We ran GGA-PBEsol on C14 HfAl₂ (P6₃/mmc) (ε_biax = +3% in the (0001) plane, all other strains zero) and found that its energy relative to the unstrained cell is 27.42 meV/atom and its mean in-plane stress, positive in tension is 8.138 GPa.

We ran GGA-PBE on Ge₃Si₃N₈ (Pm) (ε_biax = +3% in the (100) plane, all other strains zero) (remark: doubtful) and found that its energy relative to the unstrained cell is 28.30 meV/atom.

We ran rigid-ion Morse (force field) on SnSiO₄ (Cmmm) (strained +6.75% in shear between [001] and [010]) and found that its energy relative to the unstrained cell is 6.203 meV/atom and its shear stress is 3.257 GPa.

When ScInO3 (R32) (-0.8% uniaxial strain along [11-20]) is calculated with PET-OMAD-S (machine-learned potential), the energy relative to the unstrained cell is 0.465 meV/atom and the uniaxial stress, positive in tension is -1.502 GPa.

We ran PET-MAD-S 1.6 (machine-learned potential) on Li₂SrGeS₄ (I-42m) (ε_biax = +0.8% in the (001) plane) and found that its energy relative to the unstrained cell is 0.672 meV/atom and its mean in-plane stress, positive in tension is 0.638 GPa.

When V₂WCN₂ (Amm2) (ε_biax = +4.5% in the (001) plane, all other strains zero) is calculated with PET-OMat-S (machine-learned potential), the energy relative to the unstrained cell is 94.33 meV/atom and the mean in-plane stress, positive in tension is 32.61 GPa.

We ran GGA-PBEsol on Li₂TaNbO₆ (C2/m) (+1.2% strain applied along the [100] axis) and found that its energy relative to the unstrained cell is 0.696 meV/atom and its uniaxial stress, positive in tension is 1.931 GPa.

We ran GGA-PBE on ferroelectric lithium tantalate (R3c) (ε_biax = +2.4% in the (0001) plane) and found that its energy relative to the unstrained cell is 8.433 meV/atom and its mean in-plane stress, positive in tension is 4.964 GPa.

We ran GGA-PBE on Ti₃VSi₄ (Pmmm) (ε_biax = +1.5% in the (010) plane) and found that its energy relative to the unstrained cell is 4.685 meV/atom and its mean in-plane stress, positive in tension is 3.310 GPa.

We ran LDA on CdHgSeTe (Pmm2) (strained +5.4% in shear between [001] and [010]) and found that its energy relative to the unstrained cell is 5.683 meV/atom and its shear stress is 1.113 GPa.

We ran EAM (force field) on A15 Ti₃Au (ε_biax = +0.8% in the (001) plane) and found that its energy relative to the unstrained cell is 1.539 meV/atom and its mean in-plane stress, positive in tension is 1.650 GPa.

When aluminum nitride (AlN) (F-43m) (+1% strain applied along the [001] axis) is calculated with RPBE, the energy relative to the unstrained cell is 0.630 meV/atom and the uniaxial stress, positive in tension is 1.898 GPa.

We ran SevenNet-0+D3(BJ) (machine-learned potential) on In2GaAlN4 (I-4) (+3% biaxial strain in the (001) plane) and found that its energy relative to the unstrained cell is 12.29 meV/atom and its mean in-plane stress, positive in tension is 4.875 GPa.

We ran GGA-PBEsol on In₄AlAs₅ (I-4m2) (-2.4% strain applied along the [100] axis) and found that its energy relative to the unstrained cell is 3.987 meV/atom and its uniaxial stress, positive in tension is -1.946 GPa.

We ran GGA-PBEsol on In₂GeSiO₇ (Cm) (ε_biax = -1% in the (001) plane) and found that its energy relative to the unstrained cell is 1.413 meV/atom and its mean in-plane stress, positive in tension is -1.538 GPa.

We ran SevenNet-0+D3(BJ) (machine-learned potential) on Sb₂SSeI₂ (Pmn2₁) (strained +5.4% in shear between [100] and [001]) and found that its energy relative to the unstrained cell is 3.230 meV/atom and its shear stress is 0.637 GPa.

We ran PET-OMat-S (machine-learned potential) on CrMoN₂ (P3m1) (-1% strain applied along the [1-100] axis) and found that its energy relative to the unstrained cell is 0.081 meV/atom and its uniaxial stress, positive in tension is -4.005 GPa.

When Rb₂GeSe₃ (C2/m) (ε_biax = +3% in the (001) plane) is calculated with GGA-PBEsol, the energy relative to the unstrained cell is 4.508 meV/atom and the mean in-plane stress, positive in tension is 0.688 GPa.

We ran PET-OMat-S (machine-learned potential) on Hf₂ZrSnO₈ (P1) (+1.6% strain applied along the [001] axis) and found that its energy relative to the unstrained cell is 1.888 meV/atom and its uniaxial stress, positive in tension is 3.060 GPa.

When MoCrS₂Se₂ (P3m1) (ε_biax = +2.4% in the (0001) plane, all other strains zero) is calculated with rev-vdW-DF2, the energy relative to the unstrained cell is 13.97 meV/atom and the mean in-plane stress, positive in tension is 5.032 GPa.

We ran PET-MAD-S 1.6 (machine-learned potential) on Ge₅SiN₈ (F-43m) (uniaxial strain ∥ [001]: +1.5%, transverse dimensions constant) and found that its energy relative to the unstrained cell is 2.722 meV/atom and its uniaxial stress, positive in tension is 5.945 GPa.

When CaZn₃O₄ (Amm2) (ε_biax = +2% in the (010) plane) is calculated with MACE-MPA-0+D3(BJ) (machine-learned potential), the energy relative to the unstrained cell is 5.907 meV/atom and the mean in-plane stress, positive in tension is 3.398 GPa.

When CoNiGeSi (P2₁) (ε_biax = +1.6% in the (001) plane) is calculated with SevenNet-l3i5 (machine-learned potential), the energy relative to the unstrained cell is 2.695 meV/atom and the mean in-plane stress, positive in tension is 2.238 GPa.

When ZrVSiGe (Pmm2) (ε_biax = +1.2% in the (001) plane) is calculated with MACE-MPA-0 (machine-learned potential) (remark: doubtful: it relaxed to a cell whose proportions differ from the given one's by over 8%), the energy relative to the unstrained cell is 2.695 meV/atom and the mean in-plane stress, positive in tension is 2.127 GPa.